Computed values

Task: estimate the r2SCAN result for intermetallic Mg$_3$RhAu$_2$Ga$_3$ [No. 189].
Answer: lightness (L*) 83, CIE a* 6, CIELAB yellow-blue coordinate b* 14 and CIE 1976 a,b chroma 15

Task: estimate the r2SCAN result for intermetallic Sc$_4$FePd$_3$ [No. 123].
Answer: lightness (L*) 74, CIE a* 5, CIELAB yellow-blue coordinate b* 12 and CIE 1976 a,b chroma 13

Q: What does r2SCAN give for the tungsten arsenide W$_5$As$_4$ [No. 87]?
A: The lightness (L*) is 76, the CIE a* is 3, the CIELAB yellow-blue coordinate b* is 6 and the CIE 1976 a,b chroma is 7.

Q: What does r2SCAN give for intermetallic NbNi$_6$In [No. 123]?
A: The lightness (L*) is 83, the CIE a* is 3, the CIELAB yellow-blue coordinate b* is 2 and the CIE 1976 a,b chroma is 4.

Q: What does r2SCAN give for the technetium hydride Tc$_2$H [No. 164]?
A: The lightness (L*) is 82, the CIE a* is 0.00, the CIELAB yellow-blue coordinate b* is -5 and the CIE 1976 a,b chroma is 5.

Q: What does r2SCAN give for intermetallic MgZr$_6$Zn [No. 200]?
A: The lightness (L*) is 83, the CIE a* is 0.00, the CIELAB yellow-blue coordinate b* is -2 and the CIE 1976 a,b chroma is 2.

Task: estimate the r2SCAN result for intermetallic MgRuAl$_4$ [No. 51].
Answer: lightness (L*) 81, CIE a* -1, CIELAB yellow-blue coordinate b* 1 and CIE 1976 a,b chroma 1

Task: estimate the r2SCAN result for the lanthanum palladium zinc silicide La$_2$PdZn$_4$Si$_3$ [No. 115].
Answer: lightness (L*) 79, CIE a* -3, CIELAB yellow-blue coordinate b* 1 and CIE 1976 a,b chroma 3

Task: estimate the r2SCAN result for the strontium zinc gallium silicide Sr$_2$Zn$_4$GaSi$_3$ [No. 115].
Answer: lightness (L*) 74, CIE a* 2, CIELAB yellow-blue coordinate b* -7 and CIE 1976 a,b chroma 7

Task: estimate the r2SCAN result for the magnesium vanadium boride MgVB$_3$ [No. 63].
Answer: lightness (L*) 75, CIE a* 4, CIELAB yellow-blue coordinate b* 2 and CIE 1976 a,b chroma 5

Task: estimate the r2SCAN result for intermetallic SrAgZn [No. 44].
Answer: lightness (L*) 87, CIE a* -4, CIELAB yellow-blue coordinate b* -1 and CIE 1976 a,b chroma 4

Task: estimate the r2SCAN result for the barium copper zinc germanide Ba$_2$CuZn$_3$Ge$_4$ [No. 115].
Answer: lightness (L*) 73, CIE a* 2, CIELAB yellow-blue coordinate b* -5 and CIE 1976 a,b chroma 6

Task: estimate the r2SCAN result for the platinum copper germanide Pt$_5$Cu$_2$Ge [No. 55].
Answer: lightness (L*) 82, CIE a* 0.00, CIELAB yellow-blue coordinate b* 6 and CIE 1976 a,b chroma 6

Q: What does r2SCAN give for intermetallic SrRu$_2$Ga$_3$ [No. 63]?
A: The lightness (L*) is 76, the CIE a* is 2, the CIELAB yellow-blue coordinate b* is 15 and the CIE 1976 a,b chroma is 15.

Q: What does r2SCAN give for AgLa$_4$GeO [No. 63]?
A: The lightness (L*) is 73, the CIE a* is 4, the CIELAB yellow-blue coordinate b* is 1 and the CIE 1976 a,b chroma is 4.

Q: What does r2SCAN give for the calcium palladium platinum germanide Ca$_2$PdPt$_4$Ge$_3$ [No. 115]?
A: The lightness (L*) is 79, the CIE a* is 1, the CIELAB yellow-blue coordinate b* is 8 and the CIE 1976 a,b chroma is 8.

Task: estimate the r2SCAN result for intermetallic Hf$_3$ZrAl$_8$ [No. 156].
Answer: lightness (L*) 79, CIE a* -1, CIELAB yellow-blue coordinate b* 0.00 and CIE 1976 a,b chroma 1

Q: What does r2SCAN give for the scandium zirconium copper telluride Sc$_3$Zr$_3$CuTe$_2$ [No. 189]?
A: The lightness (L*) is 78, the CIE a* is 1, the CIELAB yellow-blue coordinate b* is 2 and the CIE 1976 a,b chroma is 2.

Q: What does r2SCAN give for the lanthanum platinum germanide La$_2$Pt$_2$Ge [No. 71]?
A: The lightness (L*) is 77, the CIE a* is 0.00, the CIELAB yellow-blue coordinate b* is 6 and the CIE 1976 a,b chroma is 6.

Task: estimate the r2SCAN result for intermetallic Ba$_3$CaGa$_3$ [No. 194].
Answer: lightness (L*) 77, CIE a* -2, CIELAB yellow-blue coordinate b* -1 and CIE 1976 a,b chroma 2

Task: estimate the r2SCAN result for the palladium silver boride Pd$_4$AgB [No. 71].
Answer: lightness (L*) 83, CIE a* -1, CIELAB yellow-blue coordinate b* 5 and CIE 1976 a,b chroma 5

Task: estimate the r2SCAN result for Zr$_4$GeSb [No. 124].
Answer: lightness (L*) 76, CIE a* 1, CIELAB yellow-blue coordinate b* 4 and CIE 1976 a,b chroma 4

Task: estimate the r²SCAN+rVV10 result for Y$_6$Te$_3$SeS$_2$ [No. 12].
Answer: lightness (L*) 71, CIE a* 0.00, CIELAB yellow-blue coordinate b* 21 and CIE 1976 a,b chroma 21

Task: estimate the r2SCAN result for intermetallic Y$_2$ZnGa$_3$ [No. 44].
Answer: lightness (L*) 73, CIE a* 2, CIELAB yellow-blue coordinate b* -2 and CIE 1976 a,b chroma 3